half-Heusler MgPdSb (No. 216) by r²SCAN -> ε″ (interband, 3 eV) 6.2, ε″ (interband, 5 eV) 7.3
Ca$_6$Ga$_2$NF (No. 225) by r²SCAN -> ε″ (interband, 0.5 eV) 3.5, ε″ (interband, 0.75 eV) 1.6, ε″ (interband, 1 eV) 1.1, ε″ (interband, 1.25 eV) 1.2, ε″ (interband, 1.5 eV) 2.1, ε″ (interband, 2 eV) 6.7
Fe$_5$Ga$_3$ (No. 65) by r²SCAN -> ε″ (interband, 3 eV) 11, ε″ (interband, 5 eV) 7.9
CaAu$_5$Ga$_2$ (No. 71) by r²SCAN -> ε″ (interband, 0.5 eV) 81, ε″ (interband, 0.75 eV) 49, ε″ (interband, 1 eV) 42, ε″ (interband, 1.25 eV) 31, ε″ (interband, 1.5 eV) 25, ε″ (interband, 2 eV) 16
Ti2VFe3 (P4/mmm) by r²SCAN -> ε″ (interband, 0.5 eV) 37, ε″ (interband, 0.75 eV) 35, ε″ (interband, 1 eV) 31, ε″ (interband, 1.25 eV) 26, ε″ (interband, 1.5 eV) 22, ε″ (interband, 2 eV) 19
SrRh6Se8 (R-3) by r²SCAN -> ε″ (interband, 0.5 eV) 25, ε″ (interband, 0.75 eV) 29, ε″ (interband, 1 eV) 18, ε″ (interband, 1.25 eV) 20, ε″ (interband, 1.5 eV) 19, ε″ (interband, 2 eV) 18
Ta$_2$CrRh (No. 123) by r²SCAN -> ε″ (interband, 3 eV) 19, ε″ (interband, 5 eV) 13
V$_{12}$AlAs$_3$ (No. 47) by r²SCAN -> ε″ (interband, 3 eV) 22, ε″ (interband, 5 eV) 9.6
CaMgGa$_4$ (No. 187) by r²SCAN -> ε″ (interband, 0.5 eV) 1.7, ε″ (interband, 0.75 eV) 22, ε″ (interband, 1 eV) 28, ε″ (interband, 1.25 eV) 27, ε″ (interband, 1.5 eV) 34, ε″ (interband, 2 eV) 47
LaMg$_8$Zn$_4$ (No. 139) by r²SCAN -> ε″ (interband, 0.5 eV) 87, ε″ (interband, 0.75 eV) 64, ε″ (interband, 1 eV) 60, ε″ (interband, 1.25 eV) 56, ε″ (interband, 1.5 eV) 45, ε″ (interband, 2 eV) 23
TaV$_2$Mo (No. 123) by r²SCAN -> ε″ (interband, 0.5 eV) 79, ε″ (interband, 0.75 eV) 43, ε″ (interband, 1 eV) 30, ε″ (interband, 1.25 eV) 23, ε″ (interband, 1.5 eV) 24, ε″ (interband, 2 eV) 25
ordered ZrAs$_{0.5}$P$_{0.5}$ (No. 194) by r²SCAN -> ε″ (interband, 0.5 eV) 50, ε″ (interband, 0.75 eV) 40, ε″ (interband, 1 eV) 34, ε″ (interband, 1.25 eV) 28, ε″ (interband, 1.5 eV) 22, ε″ (interband, 2 eV) 18